DFT results

Ga_Nb in a-NbN, unweighted average over sites / PBEsol on r²SCAN geometries (remark: not checked against measurements; a learned potential made the glass; some hops end in hardly any well; some hops differ from the host atom's; only 2 sites gave a value; sites were chosen for an easy hop of the host's atom) / activation energy of the vacancy hop relative to Nb's own (barrier difference less binding) -1.37 eV